Calculated properties

Q: What does DD-RSH-CAM give for B on S's site in zinc-blende ZnS [F-43m]?
A: The transition level above valence band (0/-1) is 2.30 eV, the transition level below conduction band (0/-1) is 1.80 eV, the transition level above valence band (-1/-2) is 3.22 eV and the transition level below conduction band (-1/-2) is 0.88 eV.

Q: What does DD-RSH-CAM give for a Ge substitutional on P (GeP) in ordered Ga0.25Al0.75P [P-43m] (atomically ordered alloy) (remark: this method missed its lab check)?
A: The transition level above valence band (+1/0) is 0.37 eV, the transition level below conduction band (+1/0) is 2.09 eV, the transition level above valence band (0/-1) is 0.84 eV and the transition level below conduction band (0/-1) is 1.62 eV.

Task: estimate the G0W0 from r2SCAN + r2SCAN relaxation energies result for the Ni interstitial (Ni_{i}) in luzonite Ga0.75Al0.25As (atomically ordered alloy) (remark: a lower state may be missing; less sure for a partly filled d or f shell; not converged with the cell's size; not checked against measurements).
Answer: transition level above valence band (+1/0) 0.55 eV

Q: What does HSE06 give for Co on Ge's site in cristobalite-like GeSe2 [I-42d] (remark: less sure for a partly filled d or f shell; the host's gap may be too narrow; this method missed its lab check)?
A: The transition level above valence band (0/-1) is 0.51 eV, the transition level below conduction band (0/-1) is 1.93 eV, the transition level above valence band (-1/-2) is 1.09 eV and the transition level below conduction band (-1/-2) is 1.36 eV.

Q: What does r²SCAN give for a La substitutional on Zr next to a missing O atom (LaZr–VO) in ordered Hf0.5Zr0.5O2 [Pc] (O position, neighbour shell 1 Hf + 2 Zr averaging 2.11 Å, spin moment 1 μB at q = 0, 0 μB at q = -1) (remark: this method missed its lab check)?
A: The transition level above valence band (0/-1) is 3.80 eV and the transition level below conduction band (0/-1) is 0.67 eV.

Q: What does G0W0 from r2SCAN + r2SCAN relaxation energies give for a Pb substitutional on In (PbIn) in ordered In0.25Al0.75As [P-43m] (atomically ordered alloy) (remark: spin-orbit coupling matters here, and is left out; not converged with the cell's size; not checked against measurements)?
A: The transition level above valence band (+1/0) is 1.60 eV and the transition level above valence band (0/-1) is 2.00 eV.

Task: estimate the dielectric-dependent range-separated hybrid r2SCAN result for 2% biaxially compressed free-standing ML 2H-MoS2 containing one Ti_Mo defect (remark: such values missed their lab check).
Answer: transition level above valence band (-1/-2) 2.11 eV, transition level below conduction band (-1/-2) 0.90 eV and transition level relative to the vacuum level (-1/-2) -4.46 eV

Task: estimate the dielectric-dependent range-separated hybrid r2SCAN result for S_i (within the layer) in free-standing monolayer MoSSe (Janus 2H) (remark: the same atoms are lower as another defect; a charge is only barely stable; such values missed their lab check).
Answer: transition level above valence band (+2/+1) 0.12 eV, transition level below conduction band (+2/+1) 2.47 eV and transition level relative to the vacuum level (+2/+1) -6.21 eV

Task: estimate the r²SCAN result for a substitutional Sn dopant next to the H interstitial (Sn_{C}–H_{i}) in cubic diamond (C) (minimum-energy configuration at every charge state) (remark: the pair may not be bound).
Answer: transition level above valence band (0/-1) 3.24 eV, pressure coefficient of the transition level's height above the valence band (0/-1) 3 meV/GPa and pressure coefficient of the transition level's depth below the conduction band (0/-1) 2 meV/GPa

Task: estimate the HSE06 result for a Sc substitutional on Si next to a Si antisite on the C site (ScSi–SiC) in 4H-SiC (minimum-energy configuration at every charge state) (remark: its two charges lie on unlike sites or axes; one charge is only metastable; not checked against measurements).
Answer: transition level above valence band (+3/+1) 0.95 eV, pressure coefficient of the transition level's height above the valence band (+3/+1) 22 meV/GPa and pressure coefficient of the transition level's depth below the conduction band (+3/+1) -19 meV/GPa

Task: estimate the G0W0 from r2SCAN + r2SCAN relaxation energies result for a Ti substitutional on Al (TiAl) in MgAl2O4 spinel [Fd-3m] (remark: less sure for a partly filled d or f shell; the host's gap may be too narrow; not converged with the cell's size; not checked against measurements).
Answer: transition level above valence band (+1/0) 4.74 eV

Task: estimate the r2SCAN+rVV10 result for hydrogen interstitial embedded in the layer of an unsupported 1T-ZrSe2 monolayer (remark: the same atoms are lower as another defect; such values missed their lab check).
Answer: transition level above valence band (+1/-1) 0.31 eV, transition level below conduction band (+1/-1) 0.54 eV and transition level relative to the vacuum level (+1/-1) -5.68 eV

Task: estimate the r2SCAN with HSE06 band edges result for Se on O's site in ZrSiO4 [I41/amd] (remark: an unsure finite-size correction; a charge may not be stable; the host's gap may be too narrow).
Answer: transition level above valence band (+6/+5) 0.98 eV, transition level below conduction band (+6/+5) 5.46 eV, transition level above valence band (+5/+4) 1.15 eV and transition level below conduction band (+5/+4) 5.30 eV

Q: What does DD-r2SCAN give for a Li substitutional on Ga next to a Sc substitutional on Ga (LiGa–ScGa) in GaN (total magnetization (μB): 1 for q = -1, 0 for q = -2)?
A: The transition level above valence band (-1/-2) is 1.42 eV and the transition level below conduction band (-1/-2) is 2.27 eV.

Q: What does DD-RSH-CAM give for an Au substitutional on As (AuAs) in monoclinic As2Se3 [P21/c] (site 4e (3 × Se, mean bond length 2.43 Å)) (remark: spin-orbit coupling matters here, and is left out; less sure for a partly filled d or f shell; a lower state may be missing)?
A: The transition level above valence band (+2/0) is 0.59 eV, the transition level below conduction band (+2/0) is 1.56 eV, the transition level above valence band (0/-1) is 0.84 eV and the transition level below conduction band (0/-1) is 1.32 eV.

Task: estimate the HSE06 on r2SCAN geometries result for an extra Ag atom in amorphous InGaZnO4 (mean over cells' lowest sites) (remark: not checked against measurements; a learned potential made the glass).
Answer: transition level above valence band (+2/+1) 0.96 eV

Q: What does HSE06 give for Na on Ga's site in zinc-blende GaAs [F-43m] (in its lowest form at each charge)?
A: The transition level above valence band (-1/-2) is 0.51 eV, the pressure coefficient of the transition level's height above the valence band (-1/-2) is 8 meV/GPa and the pressure coefficient of the transition level's depth below the conduction band (-1/-2) is 109 meV/GPa.

Q: What does DD-r2SCAN give for Ca on Hf's site next to interstitial H in monoclinic HfO2 [P21/c] (net spin 1 μB at charge +2 and 0 μB at charge +1) (remark: the same atoms are lower as another defect; the host itself traps this carrier about as well)?
A: The transition level above valence band (+2/+1) is 0.74 eV and the transition level below conduction band (+2/+1) is 5.84 eV.

Q: What does HISS give for a Co substitutional on La (CoLa) in hexagonal La2O3 [P-3m1] (total magnetization (μB): 6 for q = +2, 5 for q = +1) (remark: the same atoms are lower as another defect; the spin is unsure; the host itself traps this carrier about as well; this method missed its lab check)?
A: The transition level above valence band (+2/+1) is 1.18 eV and the transition level below conduction band (+2/+1) is 4.72 eV.

Q: What does DD-RSH-CAM give for the Cr interstitial (Cr_{i}) in Pb2ZrTiO6 [R3m] (remark: a lower state may be missing; less sure for a partly filled d or f shell; this method missed its lab check)?
A: The transition level above valence band (+2/+1) is 3.10 eV and the transition level below conduction band (+2/+1) is 1.32 eV.

Task: estimate the HSE06 result for a lone Al adatom on free-standing phosphorene-like (puckered) monolayer SnSe (remark: one charge is never the lowest in HSE06 (negative U); such values missed their lab check).
Answer: transition level above valence band (+1/0) 1.29 eV, transition level below conduction band (+1/0) 0.31 eV, transition level relative to the vacuum level (+1/0) -3.48 eV, transition level above valence band (0/-1) 1.21 eV, transition level below conduction band (0/-1) 0.39 eV and transition level relative to the vacuum level (0/-1) -3.56 eV

Task: estimate the r2SCAN with HSE06 band edges result for interstitial Pd in zinc-blende CdS [F-43m] (remark: a lower state may be missing; less sure for a partly filled d or f shell).
Answer: transition level above valence band (+1/0) 0.95 eV and transition level below conduction band (+1/0) 1.15 eV

Task: estimate the HSE06 result for amorphous gallium zinc oxide (2:1 Ga:Zn) with one O replaced by N (where the removed O had bonds to Ga (1.94 and 2.13 Å) and Zn (1.97 and 1.98 Å)) (remark: a learned potential made the glass; not checked against measurements, and a related check on crystals missed; one site in one model; includes a lasting rearrangement of the glass).
Answer: transition level above valence band (+1/-1) 1.41 eV

Task: estimate the r2SCAN+rVV10 result for F_S in free-standing puckered monolayer SnS (remark: such values missed their lab check).
Answer: transition level above valence band (-1/-2) 2.28 eV, transition level below conduction band (-1/-2) -0.41 eV, transition level relative to the vacuum level (-1/-2) -2.67 eV, transition level above valence band (+1/-1) 1.30 eV, transition level below conduction band (+1/-1) 0.57 eV and transition level relative to the vacuum level (+1/-1) -3.65 eV